First-principles data

| Formula | Case | Method | Remark | Initial-state contribution to the defect-induced N 1s binding-energy shift of an atom 3.2 Å from the defect's center [eV] | Initial-state ΔBE(Zr 3d) due to the defect (avg. of 2 atoms, 3.4 Å from defect center) [eV] | Defect-induced Zr 3d XPS binding energy shift in the initial-state approximation for the one atom of the lower-valued of 2 types located 3.5 Å from the center of the defect [eV] | Defect-induced initial-state Zr 3d binding-energy shift for one atom 3.5 Å from the defect center (higher-valued of 2 site types at that distance) [eV] | Initial-state contribution to the defect-induced Ti 2p binding-energy shift of an atom 3.5 Å from the defect's center [eV] | Initial-state contribution to the defect-induced Ti 2p binding-energy shift of an atom 3.6 Å from the defect's center [eV] |
|---|---|---|---|---|---|---|---|---|---|
| monoclinic ZrO2(010) sandwiched between TiN(001) electrodes with an excess of 5.5 O atoms/nm² | Y on Zr's site (2.9 Å into the monoclinic ZrO2(010) from the electrode's outer plane; nearest its centre are Y at 0.0 Å, O at 2.1 Å and O at 2.2 Å) in a stack | PBEsol on r2SCAN geometries | atoms' shifts narrowly missed their lab check; one small model of the interface | -0.03 | -0.10 | -0.17 | -0.09 | -0.08 | -0.01 |